Computed values

r2SCAN+rVV10 run on Zr-doped wurtzite Al0.75Sc0.25N with Zr on 6.25% of cation sites and charge-compensating vacancies on 2.08% of cation sites, film orientation (0001), -3% biaxial strain, Al32Sc12Zr3N48 simulation cell, one quasi-random structure finished: density = 3.646 g cm⁻³, effective polar phonon frequency for E ⊥ c = 629 cm^-1, effective polar phonon frequency for E ∥ c = 495 cm^-1
r2SCAN+rVV10 run on Hf0.5Zr0.5O2 in the tetragonal P42/nmc structure with Cr replacing 18.8% of the cations, charge-balanced by vacancies on 4.69% of the O sites, no applied stress, one SQS realization with cell contents Hf13Zr13Cr6O61 (remark: the tetragonal cell is distorted, and is tetragonal only on average) finished: density = 7.573 g cm⁻³, effective frequency of the polar phonons = 275 cm^-1
DFT-PBEsol run on ZrSi (Cmcm), randomly placed Si vacancies, 6.2 per 100 lattice sites, or 12% of the Si sites finished: density = 5.65 g cm⁻³, volumetric strain with respect to the ideal crystal with an equal number of sites (error bar of at least 0.5 percentage points) = -1.4 %
rev-vdW-DF2 run on solid W(C12H10N3)2(NtBu)2 (C12H10N3 has SMILES c1ccc(N=N[N-]c2ccccc2)cc1), molecular crystal, space group P-1, 2 formula units per primitive cell finished: density = 1.528 g cm⁻³
r2SCAN+rVV10 run on Zr-doped o-HfO2 (Pca2₁) at 75% of the cation sites, with the dopants layered in successive adjacent cation planes perpendicular to b, variable-cell relaxation to zero stress, Zr24Hf8O64 supercell finished: density = 7.148 g cm⁻³, effective frequency of the polar phonons = 308 cm^-1
r2SCAN+rVV10 run on monoclinic (P21/c) HfO2 with Gd on 6.25% of the cation sites and compensating vacancies on 1.56% of the O sites, clamped to the polar phase's (111) plane at +3% biaxial strain, in its own lowest orientation, one quasi-random Hf30Gd2O63 cell finished: density = 10.154 g cm⁻³, effective frequency of the polar phonons = 331 cm^-1
r2SCAN+rVV10 run on wurtzite AlN with Mg on 6.25% of the cation sites and W on 2.08% of the cation sites, stress-free, one quasi-random Al44Mg3WN48 cell finished: density = 3.463 g cm⁻³, effective polar phonon frequency for E ⊥ c = 657 cm^-1, effective polar phonon frequency for E ∥ c = 591 cm^-1
r2SCAN+rVV10 run on HfO2 with the monoclinic P21/c structure and 18.8% cationic substitution by Ti, no applied stress, one SQS realization with cell contents Hf26Ti6O64 finished: density = 9.252 g cm⁻³, effective frequency of the polar phonons = 335 cm^-1
r2SCAN+rVV10 run on cerium-doped tetragonal-phase Hf0.5Zr0.5O2 (P42/nmc), doping level 6.25% of cation sites, no applied stress, one SQS realization with cell contents Hf15Zr15Ce2O64 finished: density = 8.243 g cm⁻³, effective frequency of the polar phonons = 181 cm^-1
r2SCAN+rVV10 run on wurtzite AlN with Ca on 16.7% of the cation sites and Zr on 16.7% of the cation sites, (0001) film at +3% biaxial strain, one quasi-random Al32Ca8Zr8N48 cell finished: density = 3.582 g cm⁻³, effective polar phonon frequency for E ⊥ c = 522 cm^-1, effective polar phonon frequency for E ∥ c = 441 cm^-1
r2SCAN+rVV10 run on polar orthorhombic (Pca21) HfO2 with N on 3.12% of the anion sites and F on 3.12% of the anion sites, variable-cell relaxation to zero stress, Hf32O60N2F2 supercell finished: density = 10.512 g cm⁻³, effective frequency of the polar phonons = 313 cm^-1
r2SCAN+rVV10 run on Hf0.5Zr0.5O2 in the tetragonal P42/nmc structure with Er replacing 6.25% of the cations, charge-balanced by vacancies on 1.56% of the O sites, film constrained in plane to the (001) net of the polar phase, biaxially strained by -2%, own lowest-energy orientation, alloy modeled by one Hf15Zr15Er2O63 SQS finished: density = 8.545 g cm⁻³, effective frequency of the polar phonons = 235 cm^-1